{"formula": "Co2AlSiGe", "sg": "Cm", "xc": "GGA-PBEsol", "computed E_gap [eV]": 0.00}
{"formula": "Mg2PdAu8(001) surface", "sg": "C2/m", "case": "12.4 Å film", "xc": "HSE", "computed E_gap [eV]": 0.00}
{"formula": "Li2PbGeSe4", "sg": "I-42m", "xc": "optPBE-vdW", "computed E_gap [eV]": 1.60}
{"formula": "Y2PdGe(010) surface", "sg": "Amm2", "case": "11.6 Å film", "xc": "HSE", "computed E_gap [eV]": 0.00}
{"formula": "CsBeF3", "sg": "P212121", "xc": "HSE", "computed E_gap [eV]": 8.92}
{"formula": "W3SeS4Te", "sg": "Cm", "xc": "HSE06+D3", "computed E_gap [eV]": 1.43}
{"formula": "YRh2Ga2(100) surface", "sg": "P4/nmm", "case": "4.2 Å film", "xc": "HISS", "computed E_gap [eV]": 0.00}
{"formula": "BaSrZn2SiSn", "sg": "P3m1", "xc": "r2SCAN+SOC", "computed E_gap [eV]": 0.00}